DFT results

1. c-silicon, C at an interstitial site, charge -1, spin 1/2, about Cs symmetry, nucleus: Si with 1 C at 1.80 Å and 3 Si at 2.33 to 2.44 Å, 3.02 Å from the atom with the most spin: DD-PBE0 on HSE06 geometries net spin on the atom (in its Voronoi cell) 0.016 electrons
2. 4H-silicon carbide, C-site O, 4H polytype, charge +1, spin 1/2, on the hexagonal site of C, about Cs symmetry, nucleus: Si with 3 C at 1.85 Å, with the most spin: DFT-HSE06 net spin on the atom (in its Voronoi cell) 0.435 electrons, net s spin on the atom (in its PAW sphere) 0.039 electrons, net p spin on the atom (in its PAW sphere) 0.188 electrons, net d spin on the atom (in its PAW sphere) -0.001 electrons
3. ferroelectric orthorhombic hafnium dioxide, O self-interstitial, charge +1, spin 1/2, about C1 symmetry, nucleus: Hf with 8 O at 2.04 to 2.30 Å, 2.19 Å from the atom with the most spin: DD-PBE0 on HSE06 geometries (remark: this charge is never the stable one; the electron may be partly the host's own) net spin on the atom (in its Voronoi cell) -0.007 electrons
4. β-silicon nitride, O–Mg complex (O_N–Mg_Si), charge 0, spin 1/2, on the N site with 3 Si at a mean 1.74 Å, about C1 symmetry, nucleus: Mg with 3 N at 1.91 to 2.00 Å and 1 O at 1.96 Å, part of the defect, 2.0 Å from the atom with the most spin: DFT-HSE06 net spin on the atom (in its Voronoi cell) -0.001 electrons, net s spin on the atom (in its PAW sphere) -0.001 electrons, net p spin on the atom (in its PAW sphere) -0.001 electrons
5. alpha-quartz silicon dioxide (space group No. 154), Cu–N complex (Cuᵢ–N_O), charge +1, spin 1/2, about C1 symmetry, nucleus: Si with 3 O at 1.60 to 1.64 Å and 1 N at 1.68 Å, 2.77 Å from the atom with the most spin, mean of 2 alike: r2SCAN on HSE06 geometries net spin on the atom (in its Voronoi cell) 0.002 electrons